Computed values

With DFT-r2SCAN, we obtain for an O atom (neighbours Ga at 1.86 Å (which has 4 O), Zn at 1.93 Å (4 O), In at 2.08 Å (4 O); 2.6 Å from the defect) at interstitial H (charge -1; as H on metal; nearest metals Zn at 1.7 Å, In at 1.9 Å, Ga at 2.9 Å, Zn at 3.4 Å and Zn at 3.5 Å) in amorphous oxide with a metal composition of In:Ga:Zn = 1:1:2 (remark: such values missed their lab check; a learned potential made the glass; usually not the lowest form at this charge) a ¹⁷O quadrupolar coupling constant C_Q of 3.80 MHz and a quadrupolar asymmetry parameter η_Q of 0.64.

With r²SCAN with semicore states, we obtain for an O atom (bonded to 2 Ga and 2 Zn at 1.87 to 2.18 Å) in a-GaZnO (Ga:Zn = 1:2) (defect-free, melt-quenched sample 2) (remark: such values missed their lab check; a learned potential made the glass) a ¹⁷O quadrupolar coupling constant C_Q of 3.37 MHz.

Calculations on an O atom (bonded to 3 In and 1 Zn; 3.84 Å from the defect) at interstitial H (charge +1; as a hydroxyl; nearest metals Ga at 2.3 Å, Ga at 2.7 Å, In at 2.8 Å, Zn at 2.9 Å and In at 3.0 Å) in amorphous InGaZnO4 generated with a cooling rate of 3 K/ps with LAK on r²SCAN geometries (remark: such values missed their lab check; a learned potential made the glass; includes a lasting rearrangement of the glass; the sign means little, as η is near 1) yield a ¹⁷O quadrupolar coupling constant C_Q of -1.30 MHz.

With LAK on r²SCAN geometries, we obtain for an O atom (bonded to 2 In and 2 Zn; 3.02 Å from the defect) at an O vacancy holding one H (charge +1; as H on metal; the missing O was bonded to 3 In and 1 Zn; nearest metals Zn at 1.7 Å, In at 2.2 Å, In at 2.5 Å, In at 2.6 Å and In at 3.4 Å) in amorphous oxide with a metal composition of In:Ga:Zn = 3:1:2 (remark: such values missed their lab check; a learned potential made the glass; includes a lasting rearrangement of the glass) a ¹⁷O quadrupolar coupling constant C_Q of 2.99 MHz.

Calculations on an O atom (bonded to 3 Ga; 3.97 Å from the defect) at an O vacancy (charge +2; the missing O was bonded to 3 Ga; nearest metals Ga at 2.0 Å, Ga at 2.2 Å, Ga at 2.3 Å, Ga at 3.2 Å and Ga at 3.9 Å) in a-InGaO (In:Ga = 1:5) with HSE06 on r²SCAN geometries (remark: such values missed their lab check; a learned potential made the glass) yield a ¹⁷O quadrupolar coupling constant C_Q of 5.16 MHz.

Calculations on an O atom (bonded to 1 In, 1 Ga and 2 Zn; 3.49 Å from the defect) at interstitial H (charge -1; as H on metal; nearest metals Zn at 1.7 Å, In at 2.3 Å, In at 2.4 Å, In at 2.5 Å and In at 3.0 Å) in amorphous oxide with a metal composition of In:Ga:Zn = 4:1:1 with HSE06 on r²SCAN geometries (remark: such values missed their lab check; a learned potential made the glass; usually not the lowest form at this charge; includes a lasting rearrangement of the glass) yield a ¹⁷O quadrupolar coupling constant C_Q of 1.84 MHz.

With LAK on r²SCAN geometries, we obtain for an O atom (neighbours Ga at 1.86 Å (which has 4 O), Ga at 2.02 Å (6 O), Ga at 2.13 Å (5 O), Ga at 2.20 Å (4 O); 2.82 Å from the defect) at an O vacancy holding two H (charge 0; as two H on metals; the missing O was bonded to 1 In and 2 Ga; nearest metals Ga at 2.1 Å, Ga at 2.4 Å, In at 2.5 Å, Ga at 2.9 Å and Ga at 3.3 Å) in amorphous oxide with a metal composition of In:Ga:Zn = 1:4:1 (remark: such values missed their lab check; a learned potential made the glass; the sign means little, as η is near 1) a ¹⁷O quadrupolar coupling constant C_Q of -3.26 MHz and a quadrupolar asymmetry parameter η_Q of 0.99.

With HSE06 on r²SCAN geometries, we obtain for an O atom (bonded to 3 In and 1 Zn; 3.06 Å from the defect) at interstitial H (charge -1; as a hydroxyl; nearest metals Zn at 2.6 Å, Ga at 2.6 Å, In at 2.8 Å, Ga at 2.9 Å and Zn at 3.3 Å) in amorphous In-Ga-Zn oxide (In:Ga:Zn = 3:2:1) (remark: such values missed their lab check; a learned potential made the glass; metals trap two of the electrons, and in HSE06 such forms are almost never as stable as charge +1; includes a lasting rearrangement of the glass) a ¹⁷O quadrupolar coupling constant C_Q of 1.69 MHz.